Calculated properties

compound	space group	case	theory	remark	defect formation energy [eV]
Cd8S7Se	R3m	neutral H interstitial, 48-atom cell, from the pure elements	MS0	doubtful: it includes the strain energy of another functional's geometry	1.9
AuGa6Y	P4/mmm	neutral Au vacancy, 32-atom supercell, elemental reference states	PET-OMat-S (machine-learned potential)	-	0.8
ferroelectric RDP (RDP)	-	neutral H vacancy, 32-atom supercell, elemental reference states	MACE-MPA-0 (machine-learned potential)	-	2.1
Ga3BAs4	P3m1	neutral B vacancy, 32-atom cell, from the pure elements	PBEsol	-	0.3
Ca4Mg3	R-3	neutral Ca vacancy (next to 2 Ca and 6 Mg), supercell size: 28 atoms, chemical potential limit: Ca-rich	HSE06	doubtful: it includes the strain energy of another functional's geometry	0.7
GaIr7	Fm-3m	neutral Ir antisite on the Ga site, supercell size: 32 atoms, chemical potential limit: Ga-rich	optB88-vdW	doubtful: it includes the strain energy of another functional's geometry	0.4
Ni5PdSe8	I-4m2	neutral Pd antisite on the Ni site (6-fold site), 28-atom supercell, elemental reference states	optB86b-vdW	doubtful: it includes the strain energy of another functional's geometry	0.2
InNOZn	Pca2_1	neutral In antisite on the Zn site, 32-atom supercell, elemental reference states	LDA	doubtful: it includes the strain energy of another functional's geometry	0.5